compound, symmetry, system, theory, remark, result, observed
"ZrO₂(1̄11) (monoclinic, clean surface)", -, "surface O atom (bonded to 3 Zr, and to C of the adsorbate; 0.4 Å below the adsorbate-free surface's top heavy atom) beside intact adsorbed acetic acid, coverage 0.75 per nm²", HSE06 ΔSCF on r2SCAN+rVV10 geometries, "its lab check passed, but had no case like this; at best metastable, as a reacted form is lower", "O 1s binding energy (referenced to the vacuum level of the adsorbate-free surface, calibrated to one measured line) 536.74 eV; binding energy offset of the oxygen 1s photoemission peak from the substrate's own peak 1.56 eV", -
CuAl₂ (copper dialuminide), I4/mcm, "isolated 0.99 nm thick (110) slab, 9 atomic layers, both faces Al-terminated and cut 1.35 Å above the next Al layer, with 4.9 O atoms/nm² adsorbed in an ordered layer on the top face, 300 K, current along [001]", PBEsol on rescaled r2SCAN geometries, not checked against measurements, ballistic conductance per unit width for a Fermi level shift of -0.2 eV 7.29 G₀/nm; ballistic conductance per unit width for a Fermi level shift of -0.1 eV 7.47 G₀/nm; ballistic conductance per unit width for a Fermi level shift of +0.1 eV 7.16 G₀/nm; ballistic conductance per unit width for a Fermi level shift of +0.2 eV 6.17 G₀/nm, -
"fluorinated bixbyite Y2O3(111), with 3.1 F per nm²", -, "reaction Y(HCOO)* + 2 F* → Y vacancy + YF2(HCOO)(g) at a top Y atom (originally bonded to 3 O and 3 F), 1.94 nm² cell", r2SCAN+rVV10, not checked against measurements; a state may be metastable, desorption energy of the etching product 8.16 eV, -
one Hf atom on free-standing monolayer graphene with a single-hexagon pore of six missing atoms, -, "where it lands, in a periodic sheet of 66 atoms", r2SCAN+rVV10, -, E_vac − EF on the atom's side 4.83 eV, -
"InGaZnO₄ (amorphous, quench rate = 3 K/ps)", -, "O atom (neighbours Zn at 1.96 Å (which has 4 O), In at 2.04 Å (6 O), In at 2.09 Å (6 O); 2.54 Å from the defect) at interstitial H (charge -1; as H on metal; nearest metals Ga at 1.7 Å, Zn at 1.8 Å, Ga at 2.5 Å, In at 2.9 Å and In at 3.2 Å)", r2SCAN ΔSCF, "not checked against measurements; a learned potential made the glass; usually not the lowest form at this charge; without the cell's charged background, about 0.2 eV higher per unit of positive charge", O 1s core-level shift (CLS) from the mean O binding energy in the pristine film -1.11 eV, -
rhombohedral antimony telluride, -, "P-for-Sb substitution, with the pure elements as reservoirs", rev-vdW-DF2 with HSE06 band edges, an unsure finite-size correction; not checked against measurements, defect formation enthalpy with the Fermi energy at midgap 0.78 eV; lowest-formation-energy charge state at midgap 0.00 e, -
the gas-phase reaction SiH2I2 + HF → SiH2FI + HI, -, -, r2SCAN-D4//PBE0-D3(BJ), not checked against measurements; the barrier from the reactants' complex may be much higher, "ΔH‡ (298 K), one step, relative to separated reactants 86.9 kJ/mol", -
Nb2InC MAX phase, P63/mmc, -, r²SCAN, -, lattice parameter along the a axis 3.181 Å; c-axis length 14.450 Å, a = 3.17 Å (MAX phase)
Rh, Fm-3m, "A step (close-packed, with a square microfacet) on the (111) surface, unreconstructed, one layer high, from the vicinal (557) surface with terraces 13.1 Å wide, for the Rh atom with 7 neighbours within 3.20 Å", GGA-PBEsol, -, outward relaxation perpendicular to the vicinal surface relative to the bulk-terminated position -0.12 Å; average relative bond-length change Δd/d_bulk -1.8 %; centre of gravity of the occupied d states referenced to the Fermi energy -2.30 eV, -
gaseous SiMe2(OEt), -, name: ethoxodimethylsilicon, ωB97M-V//ωB97X-D3(BJ), -, √⟨r²⟩ of the excess-electron orbital at the anion's equilibrium structure 1.9 Å, -
HMe-amd adsorbed on Co/Si-terminated CoSi(100), -, "HMe-amd: N,N'-dimethylacetamidine", optB88-vdW//rev-vdW-DF2, the same calculation in rev-vdW-DF2 missed its lab check on binding energies, "adsorption Gibbs free energy ΔG_ads(T, p) at T = 200 °C and p = 10 Pa, harmonic approximation -0.37 eV; adsorption Gibbs free energy ΔG_ads(T, p) at T = 300 °C and p = 10 Pa, harmonic approximation -0.06 eV; adsorption Gibbs free energy ΔG_ads(T, p) at T = 400 °C and p = 10 Pa, harmonic approximation 0.25 eV", -
ZrSi₂ (zirconium disilicide), Cmcm, "single Si self-diffusion hop by the vacancy mechanism, 3.47 Å jump with fractional vector 0, 0.2, -0.5, from the 4c Si site whose nearest neighbor is Si at 2.39 Å to the 4c Si site whose nearest neighbor is Si at 2.60 Å", RPBE + a wind-force scattering model, the same calculation in r2SCAN missed its lab check; the scattering model may not suit this case; its sign is often wrong in transition metals, "electromigration wind-force coefficient K, Z*_wind × ρ, with j parallel to the jump vector (negative = force in the direction of electron flow) -26 μΩ-cm", -
gaseous Sn(OH)4, -, name: tetrahydroxotin, ωB97M-V//ωB97X-D3(BJ), -, O(2p) character of the hole left by vertical ionisation 97 %; r.m.s. radius of the orbital that loses an electron on vertical ionisation 2.1 Å, -
polar orthorhombic (Pca21) HfO₂ with Al on 6.25% of the cation sites and compensating vacancies on 1.56% of the O sites, -, "clamped to the polar phase's (111) plane at -2% biaxial strain, in its own lowest orientation, one quasi-random Hf30Al2O63 cell", r²SCAN, not checked against measurements; the best-oriented polar phase is strongly distorted, shortest lattice parameter of the pseudocubic cell 5.010 Å; intermediate pseudocubic lattice constant 5.034 Å; pseudocubic long-axis length 5.227 Å, -
Hf₀.₅Zr₀.₅O₂ (Pca2₁) doped with Ce at 6.25% of the cation sublattice, -, "(001) film at +1% biaxial strain, one quasi-random Hf15Zr15Ce2O64 cell, single domain, axis 1 the long one and 3 along the polarization as counted from fluorite", GGA-PBEsol, not checked against measurements, "d33,eff of a clamped film along the film normal -5.20 pm/V", -
Co (cobalt), P6₃/mmc, "Ag_Co at the prismatic ⟨a⟩ edge dislocation, Burgers vector 1/3⟨11-20⟩, line along [0001], glide plane (1-100), one defect per 8.2 Å of line", RPBE, -, "shortest interatomic distance to Ag in the bulk crystal 2.58 Å; Lowdin charge of Ag, bulk 0.34 e; Hirshfeld moment on the Ag atom in the bulk crystal 0.04 Bohr magnetons", -
"AlN:Zn (rock salt, 18.8 cation% Zn, 6.25% of N sites vacant for charge compensation)", -, "stress-free, one quasi-random Al39Zn9N45 cell", GGA-PBEsol, not checked against measurements, unit-cell edge length a 4.107 Å, -
lone Sn atom on a substrate-free pristine 1H-MoTe₂ single layer, -, where it lands, r2SCAN+rVV10, this method missed its lab check, distance from the sheet's mid-plane 4.56 Å, -
gaseous CoH(CO), -, name: carbonylhydridocobalt, PBE0-D3(BJ)//ωB97X-D3(BJ), not checked against measurements, ionization energy without geometry relaxation 8.75 eV; vertical electron affinity EA_v 0.78 eV, -
"a rearranged form of amorphous SiO2 with OH, after adsorbing 0.7 HF per nm²", -, 1.45 nm² cell, r2SCAN+rVV10, "a rebuilt layer, which a real surface needn't reach; one patch of a glass that a learned potential made", "⟨q_Bader⟩ before modification, surface Si sites taking up 1 added F 3.35 e; mean net atomic charge (Bader) after modification, surface Si with 1 added F neighbors 3.37 e; dbb(Si–O), mean over intact back bonds, before modification, surface Si bonded to 1 added F 1.655 Å; dbb(Si–O), mean over intact back bonds, after modification, surface Si bonded to 1 added F 1.631 Å", -
HI on Cl/Ru(0001) at an Cl precoverage of 7.9 atoms/nm², -, 1.02 nm² cell, r2SCAN+rVV10//rev-vdW-DF2, the same calculation in rev-vdW-DF2 missed its lab check on clean surfaces; an adsorbed state may be short-lived; it binds differently on the clean surface, change in E_ads with respect to the pristine surface (positive = less strongly bound) 0.68 eV, -
gas-phase reaction Bi(NiPr2)3 → Bi(NHiPr)(NiPr2)2 + propene, -, -, ωB97M-V//PBE0-D3(BJ), not checked against measurements, "heat of reaction at 298 K (ΔH, negative if exothermic) 42.9 kJ/mol; Gibbs energy change on reaction at 298 K and 1 bar -18 kJ/mol; Gibbs energy change on reaction at 500 K and 1 bar -60 kJ/mol; Gibbs energy change on reaction at 700 K and 1 bar -100 kJ/mol", -
"tBuNH2 adsorbed on TiN(111), with a full layer of NH in the places of the next N", -, "coverage 1.08 per nm², intact", r2SCAN+rVV10, an idealized termination, "minimum non-bonding H···H separation, adsorbate to surface 1.97 Å", -
amorphous In-Zn oxide (In:Zn = 1:3), -, "Zn atom (bonded to 5 O; 3.79 Å from the defect) at an O vacancy (charge 0; the missing O was bonded to 1 In and 3 Zn; nearest metals Zn at 1.7 Å, In at 1.9 Å, Zn at 1.9 Å, Zn at 2.2 Å and Zn at 3.0 Å)", r²SCAN, such values missed their lab check; a learned potential made the glass; it may ionize in a larger cell, C_Q (e²qQ/h) of ⁶⁷Zn 15.2 MHz; electric field gradient asymmetry parameter 0.28, -